Calculated properties

* amorphous Al2O3 film on amorphous InGaZnO4, interstitial O (charge -2; 6.4 Å into the amorphous InGaZnO4 from the interface; nearest its centre are O at 0.0 Å, Ga at 1.9 Å and In at 2.1 Å) in a stack: PBEsol on HSE06 geometries (remark: atoms' shifts narrowly missed their lab check; one small model of the interface; includes a wider rearrangement of the stack) initial-state Ga 2p binding-energy shift caused by the defect (one atom 1.9 Å from the defect's centre) -0.80 eV, initial-state In 3d binding-energy shift caused by the defect (one atom 2.1 Å from the defect's centre) -0.74 eV, initial-state In 3d binding-energy shift caused by the defect (one atom 2.2 Å from the defect's centre) -0.09 eV, initial-state In 3d binding-energy shift caused by the defect (one atom 2.5 Å from the defect's centre) -0.54 eV, initial-state O 1s binding-energy shift caused by the defect (one atom 2.5 Å from the defect's centre) -0.76 eV, initial-state O 1s binding-energy shift caused by the defect (one atom 2.6 Å from the defect's centre) -0.76 eV